Computed values

According to PBE, HfNb3C4 in Pm-3m, No. 221 (remark: doubtful) has an energy of mixing from HfC and NbC in the Fm-3m structure of -6.722 meV/atom.